Computed values

With HISS, we obtain for PdNiGe (P4/nmm, no. 129) an atomic volume of 13.2 Å^3/atom.

With HSE, we obtain for TaHfMo2P4 (Amm2) an electronic DOS in a window of about ±0.2 eV centered on the Fermi energy of 0.230 states/eV per atom.